Simulation summary

## ZnCoSe2 (P-4m2)
optB88-vdW results
remark: not the ground state
DOS within ~0.2 eV of EF: 0.667 states/eV per atom
average Fermi velocity: 2.134 10⁵ m/s
spin polarization near the Fermi level: -21.00 %
highest spin magnetic moment among all atomic sites: 2.103 Bohr magnetons

## Y2Sc2Ge2N (I4/mmm)
DFT (PBEsol) results
DOS within ~0.2 eV of EF: 0.793 states/eV per atom

## TiRu4Al3 (P4/mmm)
LDA (VWN) results
DOS within ~0.2 eV of EF: 0.738 states/eV per atom

## MoZr2Se3Te3 (P3m1)
HSE06 hybrid DFT results
DOS within ~0.2 eV of EF: 0.172 states/eV per atom

## PtNi2Cu3 (Amm2)
TM results
DOS within ~0.2 eV of EF: 0.717 states/eV per atom

## perovskite-type YRh3B (Pm-3m)
HSE06 hybrid DFT results
DOS within ~0.2 eV of EF: 0.525 states/eV per atom

## Ge3Si2C (P3m1), +3% shear strain between [11-20] and [0001]
HSE06 hybrid DFT results
DOS within ~0.2 eV of EF: 0.062 states/eV per atom

## ScTiPd6 (P4/mmm), -2% biaxial strain in the (001) plane
r2SCAN meta-GGA results
remark: doubtful
DOS within ~0.2 eV of EF: 0.394 states/eV per atom

## Fe3Co3Ni4 (P3m1)
HSE12s results
DOS within ~0.2 eV of EF: 0.283 states/eV per atom
spin polarization near the Fermi level: -29.10 %
highest spin magnetic moment among all atomic sites: 3.232 Bohr magnetons

## ZrTaSnS6 (Cm), -0.5% biaxial strain in the (001) plane
DFT-LDA results
DOS within ~0.2 eV of EF: 0.258 states/eV per atom

## Sc2FeRu3C2P2 (Cm)
DFT (PBEsol) results
DOS within ~0.2 eV of EF: 0.397 states/eV per atom

## Mn8C (Fm-3m)
HSE06 hybrid DFT results
DOS within ~0.2 eV of EF: 0.639 states/eV per atom
spin polarization near the Fermi level: -64.54 %
highest spin magnetic moment among all atomic sites: 4.347 Bohr magnetons